Calculated properties

[r²SCAN+D3(BJ)] monoclinic SSeTa (space group P2_1/m, no. 11), free-standing 2D crystal, 2 layers: density of states within about 0.2 eV of the Fermi level = 0.461 states/eV per atom
[vdW-DF-cx] tetragonal HV2 (space group I4_1/amd, no. 141), neutral vanadium vacancy defect (Va_{V}), 24-atom cell: density of states within about 0.4 eV of the Fermi level = 0.753 states/eV per atom